## HCHO adsorbed on bare TiN(100), coverage 0.86 per nm², intact
vdW-DF2 results
shortest bond from adsorbate O to surface Ti: 1.85 Å

## CH3OH/C54-TiSi2(111) (Si-terminated)
rev-vdW-DF2 results
shortest bond from adsorbate O to surface Ti: 2.36 Å
C-H bond length within the adsorbate: 1.10 Å
C-O bond length within the adsorbate: 1.45 Å
O-H bond length within the adsorbate: 0.98 Å

## tBuOH adsorbed on bare anatase TiO2(101), molecular adsorption, coverage 0.86 nm⁻²
r2SCAN+rVV10 results
shortest bond from adsorbate O to surface Ti: 2.20 Å
shortest hydrogen bond (O-H···O, from the adsorbate's H to the acceptor): 2.25 Å
largest change in C-O bond length on adsorption: 0.033 Å
largest change in O-H bond length on adsorption: 0.010 Å